Simulation summary

MoCoP [P$\bar{6}$2m, No. 189]
functional: HSE06
remark: doubtful: it includes the strain energy of another functional's geometry
ΔH$_f$: -0.48 eV atom⁻¹

YRuGa [P$\bar{6}$m2, No. 187]
functional: r2SCAN+SOC
ΔH$_f$: -0.52 eV atom⁻¹

YZnSbS [R$\bar{3}$m, No. 166]
functional: PET-OMAD-S+D3(BJ) (machine-learned potential)
ΔH$_f$: -1.11 eV atom⁻¹

TiCuAg [I4mm, No. 107]
functional: LAK
remark: doubtful: it includes the strain energy of another functional's geometry
ΔH$_f$: 0.14 eV atom⁻¹

Ta$_2$PtAl$_3$ [P3m1, No. 156]
functional: BLYP
ΔH$_f$: -0.27 eV atom⁻¹

InAlB$_2$Sb$_3$P [Pmm2, No. 25]
functional: r²SCAN
ΔH$_f$: 0.19 eV atom⁻¹

Pt$_2$AgGa [I4/mmm, No. 139]
functional: r2SCAN-L
ΔH$_f$: -0.31 eV atom⁻¹

Ga4N2PAs [P3m1]
functional: GGA-PBEsol
ΔH$_f$: -0.18 eV atom⁻¹

Ba$_2$HfS$_2$Te$_2$ [I4/mmm, No. 139]
functional: r2SCAN-L
remark: doubtful: it includes the strain energy of another functional's geometry
ΔH$_f$: -1.97 eV atom⁻¹

Hf$_3$Mo$_2$WN$_6$ [R32, No. 155]
functional: r2SCAN+SOC
ΔH$_f$: -0.97 eV atom⁻¹

ordered GaP$_{0.2}$As$_{0.2}$Sb$_{0.6}$ [Imm2, No. 44]
functional: LDA
remark: doubtful: it includes the strain energy of another functional's geometry
ΔH$_f$: -0.19 eV atom⁻¹

HgB$_2$C$_8$As$_8$ [P$\bar{3}$m1, No. 164]
functional: r2SCAN+D3(BJ)
ΔH$_f$: 1.32 eV atom⁻¹

Nb2Ti3Ir [R-3m]
functional: revTPSS
remark: doubtful: it includes the strain energy of another functional's geometry
ΔH$_f$: -0.32 eV atom⁻¹

BaCdOSe [P6$_3$mc, No. 186]
functional: r2SCAN+D4
ΔH$_f$: -1.89 eV atom⁻¹

MgCdZn2O4 [I-4m2]
functional: r2SCAN+D3(BJ)
remark: doubtful: it includes the strain energy of another functional's geometry
ΔH$_f$: -1.77 eV atom⁻¹

Ba2CuAgO8 [P1]
functional: r²SCAN
ΔH$_f$: -1.15 eV atom⁻¹

Zn$_2$CdAl$_2$Se$_6$ [P1, No. 1]
functional: r²SCAN
ΔH$_f$: -0.90 eV atom⁻¹

TiNi$_6$Cd [P4/mmm, No. 123]
functional: PET-OMat-S (machine-learned potential)
ΔH$_f$: -0.18 eV atom⁻¹

InAl$_3$N$_3$Sb [P3m1, No. 156]
functional: LAK
remark: doubtful: it includes the strain energy of another functional's geometry
ΔH$_f$: -1.01 eV atom⁻¹

Cu$_2$TeI$_3$Br$_3$ [P1, No. 1]
functional: vdW-DF2
ΔH$_f$: -0.51 eV atom⁻¹

Ni$_6$AlAs [P4/mmm, No. 123]
functional: PET-OMat-S (machine-learned potential)
ΔH$_f$: -0.32 eV atom⁻¹

Ti$_3$N$_2$ [R$\bar{3}$c, No. 167]
functional: GGA-PBEsol
ΔH$_f$: -1.64 eV atom⁻¹

YZn$_3$InO$_6$ [R3m, No. 160]
functional: SevenNet-l3i5+D3(BJ) (machine-learned potential)
ΔH$_f$: -1.83 eV atom⁻¹

Ru3CuAl4 [Pmmm]
functional: r²SCAN
ΔH$_f$: -0.70 eV atom⁻¹